Simulation summary

Within PET-OMat-S (machine-learned potential), Cs1 Fe1 Mo1 P2 in I4̄m2 is found to have a bulk modulus of 36 GPa.
C1 Ge1 Si2 in P3m1 was studied in LAK, where its density of states within about 0.4 eV of the Fermi level equals 0.180 states/eV per atom.
C1 Nb1 Ta1 in P3m1 was studied in PBE, where its density of states within about 0.2 eV of the Fermi level equals 0.290 states/eV per atom, its mean Fermi velocity equals 3.515 10⁵ m/s, its shear modulus (Hill average) equals 124.7 GPa, its Young's modulus (Hill average) equals 318.8 GPa, its elastic constant C11 equals 440.0 GPa and its elastic constant C12 equals 150.2 GPa.
Br2 Nb1 S1 Se1 in Cm was studied in rev-vdW-DF2 (remark: doubtful: it includes the strain energy of another functional's geometry), where its formation energy equals -1.0 eV per atom.